* cubic CoTi2 in Fd-3m, #227: LDA DOS near EF (about ±0.4 eV) 1.325 states/eV per atom
* orthorhombic Ni2CaO5 in Pmmn, #59, (100) face, 7.2 Å slab: r²SCAN+rVV10 (remark: doubtful: it includes the strain energy of another functional's geometry) γ_surf 0.78 J/m^2
* V3W5 in P4/mmm: MACE-MPA-0 (machine-learned potential) (remark: without LO-TO splitting) maximum zone-center phonon frequency (no LO-TO splitting) 293 cm⁻¹
* hexagonal HfK2H6 in P-62m, #189, Rb incorporated on the K sublattice, 16.7% Rb-doped: HSE cell parameter a 6.394 angstrom, c-axis lattice parameter 3.276 angstrom, average of the 9 shortest interatomic distances from the doping site 2.766 angstrom, relative change in volume per atom 1.878 %
* MgGe2I6 in C2/m, sheet, 1 layer: r²SCAN+rVV10 cleavage energy 0.20 J/m^2
* keatite (SiO2) in P43212, Ga substituting for Si (site 1 of 2), 1 in 12: r²SCAN substitutional energy 6.04 eV
* orthorhombic AlGa2Hf2 in Fdd2, #43, (100) face, 7.0 Å slab: GGA-PBEsol DOS near EF (about ±0.2 eV) 0.709 states/eV per atom
* tetragonal BiCu3S4 in I-42m, #121, neutral Bi vacancy defect, 32-atom simulation cell, with respect to the elemental phases: vdW-DF3-opt1 (remark: doubtful: it includes the strain energy of another functional's geometry) ΔEf 2.55 eV